Calculated properties

With RPBE-D3(0) on r2SCAN+rVV10 geometries, we obtain for single N atom on free-standing h-BN (monolayer), divacancy (remark: barely checked against measurements) a binding energy Eb at the lowest-energy site (with respect to the isolated atom, positive for binding) of 5.95 eV, a deepest-site energy referenced to half the gas-phase N2 energy, negative if favorable of -0.92 eV and an energy of the most stable site referenced to the pristine-sheet adatom of -5.54 eV.
Calculations on the substitutional-interstitial Mn-H pair (Mn on the Cu site) in copper dialuminide in I4/mcm, tetragonal (θ structure, 96-site cell, d = 1.60 Å, 3 host atoms neighbouring both, H with 3 Al neighbours) with PBEsol on rescaled r2SCAN geometries (remark: not checked against measurements; the functionals find different magnetic states; may not be converged with the k-mesh) yield a binding energy Eb (positive values indicate an attractive interaction) of 0.327 eV.
With PBEsol on rescaled r2SCAN geometries, we obtain for the complex of substitutional As_Si with off-centre F_Si in nickel monosilicide in Pnma, orthorhombic (MnP structure, 96-atom host supercell) (remark: not checked against measurements; may include binding to the vacancy beside F; the interaction reaches far, so further shells and periodic images may matter) an Eb of the most stable configuration found (Eb > 0 for attraction) of 0.299 eV.
Calculations on interstitial H paired with interstitial N in ruthenium in P63/mmc, hexagonal (96-site supercell, pair separation 3.51 Å, 1 common host neighbor, H coordinated by 6 Ru and N by 6 Ru) with RPBE on rescaled r2SCAN geometries (remark: not checked against measurements) yield a binding energy Eb (positive values indicate an attractive interaction) of -0.043 eV.
With PBEsol on rescaled r2SCAN geometries, we obtain for the Si-Ti pair (Si on Cu's site and Ti on Cu's site) in Cu in Fm-3m (108-site supercell, 4.43 Å apart, on lattice sites 4.37 Å apart, sharing 2 host neighbours) (remark: the same calculation in r2SCAN missed its lab check on indium's pairs in Cu and Ag) a binding energy Eb (positive values indicate an attractive interaction) of 0.001 eV.
Calculations on the substitutional-interstitial Ti-B pair (Ti on the Mo site) in molybdenum in Im-3m, cubic (supercell of 108 sites, pair distance 1.98 Å, 4 shared host neighbours, B with 5 neighbouring Mo) with RPBE on rescaled r2SCAN geometries (remark: not checked against measurements; the interaction reaches far, so further shells and periodic images may matter) yield a binding energy Eb (positive values indicate an attractive interaction) of 0.025 eV.
With HSE06+rVV10 on r2SCAN+rVV10 geometries, we obtain for Sr/1H-MoSe2 free-standing monolayer with a four-Se vacancy cluster made of two adjacent empty columns (one Sr atom) (remark: the same calculation in r2SCAN+rVV10 missed its lab check) an Eb at the lowest-energy site, relative to the free atom (positive = bound) of 4.45 eV, an energy at the top of the pass-through barrier, relative to the atom far from the sheet of -4.03 eV, a most favourable site energy, adatom on the perfect sheet taken as zero of -3.14 eV and an energy at the through-sheet saddle point with respect to an adatom on the defect-free sheet of -2.72 eV.
With PBEsol on rescaled r2SCAN geometries, we obtain for the substitutional-interstitial Ta-O pair (Ta on the Al site) in aluminum in Fm-3m, cubic (supercell of 108 sites, pair distance 3.49 Å, 2 shared host neighbours, O with 4 neighbouring Al) (remark: not checked against measurements; the interaction reaches far, so further shells and periodic images may matter; may not be converged with the k-mesh) a binding energy Eb (positive values indicate an attractive interaction) of -0.031 eV.
With r2SCAN, we obtain for the complex of substitutional Al_Ir with off-centre F_Ir in iridium in Fm-3m, cubic (108 atoms in the defect-free supercell) (remark: this method missed its lab check on indium's pairs in Cu and Ag; may include binding to the vacancy beside F) an Eb of the most stable configuration found (Eb > 0 for attraction) of 1.007 eV.